[HSE] Mo_W in free-standing monolayer 2H-WS2 under 2% biaxial tensile strain (remark: a lower bound, as the guest's own compounds aren't counted; not checked against measurements): formation energy of the neutral defect under W-rich conditions, with μ_Mo referenced to bcc Mo = -0.20 eV, formation energy of the neutral defect under S-rich conditions, with μ_Mo referenced to bcc Mo = -2.90 eV